Task: estimate the r2SCAN+U+rVV10 result for FeBa₂O₃Br (P4/nmm).
Answer: calculated least direct gap 2.85 eV

Q: What does r2SCAN+U give for Ca6MoO8 (I4/mmm)?
A: The calculated least direct gap is 1.64 eV.

Task: estimate the r2SCAN+rVV10 result for Mg₂SrI₆ (C2/m).
Answer: calculated least direct gap 3.89 eV and calculated band gap with spin-orbit coupling 3.58 eV

Task: estimate the r2SCAN+U result for V₂Al₄O₉ (P3̄c1).
Answer: calculated least direct gap 1.12 eV